Computed values

r2SCAN predicts that a Zn atom (bonded to 5 O; 3.76 Å from the defect) at an O vacancy holding one H (charge -1; as H on metal; the missing O was bonded to 2 Ga and 2 Zn; nearest metals Zn at 1.3 Å, Zn at 1.6 Å, Ga at 2.3 Å, In at 2.8 Å and Ga at 3.2 Å) in amorphous InGaZnO4 (cooled at 3 K/ps) (remark: such values missed their lab check; a learned potential made the glass; it may ionize in a larger cell; metals trap two of the electrons, and in HSE06 such forms are almost never as stable as charge +1) has a nuclear quadrupole coupling constant C_Q of ⁶⁷Zn of 12.7 MHz and a quadrupolar asymmetry of 0.53. r²SCAN with semicore states predicts that a Zn atom (bonded to 4 O at 1.92 to 2.17 Å) in amorphous InGaZnO_x (In/Ga/Zn molar ratio 1/3/6) (melt-quench model no. 3, without defects) (remark: such values missed their lab check; a learned potential made the glass) has a nuclear quadrupole coupling constant C_Q of ⁶⁷Zn of 30.4 MHz. HSE06 on r²SCAN geometries gives a Zn atom (bonded to 4 O; 3.74 Å from the defect) at an O vacancy holding two H (charge +2; as one H on metal and a hydroxyl; the missing O was bonded to 3 In and 1 Ga; nearest metals In at 2.2 Å, In at 2.2 Å, In at 2.3 Å, Ga at 2.4 Å and In at 3.1 Å) in amorphous InGaZnO_x (In/Ga/Zn molar ratio 4/1/1) (remark: such values missed their lab check; a learned potential made the glass) a nuclear quadrupole coupling constant C_Q of ⁶⁷Zn of 21.8 MHz. HSE06 on r²SCAN geometries predicts that a Zn atom (bonded to 4 O; 3.47 Å from the defect) at an O vacancy (charge 0; the missing O was bonded to 1 In and 2 Zn; nearest metals In at 1.8 Å, Zn at 1.8 Å, Zn at 2.2 Å, Zn at 2.8 Å and In at 3.4 Å) in amorphous InGaZnO_x (In/Ga/Zn molar ratio 1/1/2) (remark: such values missed their lab check; a learned potential made the glass) has a nuclear quadrupole coupling constant C_Q of ⁶⁷Zn of 12.9 MHz. HSE06 on r²SCAN geometries gives a Zn atom (bonded to 5 O at 1.94 to 2.35 Å) in amorphous InGaZnO_x (In/Ga/Zn molar ratio 5/1/6) (melt-quench model no. 1, without defects) (remark: such values missed their lab check; a learned potential made the glass) a nuclear quadrupole coupling constant C_Q of ⁶⁷Zn of -26.1 MHz. LAK on r²SCAN geometries gives a Zn atom (bonded to 4 O at 1.95 to 1.99 Å) in amorphous InGaZnO_x (In/Ga/Zn molar ratio 2/1/2) (melt-quench model no. 1, without defects) (remark: such values missed their lab check; a learned potential made the glass) a nuclear quadrupole coupling constant C_Q of ⁶⁷Zn of -10.4 MHz. LAK on r²SCAN geometries predicts that a Zn atom (bonded to 5 O; 3.68 Å from the defect) at interstitial H (charge -1; as H on metal; nearest metals Zn at 1.6 Å, Zn at 1.8 Å, In at 2.2 Å, Zn at 2.6 Å and Zn at 3.4 Å) in a-In-Zn-O (cation ratio In:Zn = 1:3) (remark: such values missed their lab check; a learned potential made the glass; usually not the lowest form at this charge; includes a lasting rearrangement of the glass) has a nuclear quadrupole coupling constant C_Q of ⁶⁷Zn of -15.9 MHz. r²SCAN with semicore states gives a Zn atom (bonded to 4 O at 1.92 to 2.00 Å) in amorphous InGaZnO_x (In/Ga/Zn molar ratio 1/4/1) (melt-quench model no. 2, without defects) (remark: such values missed their lab check; a learned potential made the glass) a nuclear quadrupole coupling constant C_Q of ⁶⁷Zn of -12.9 MHz.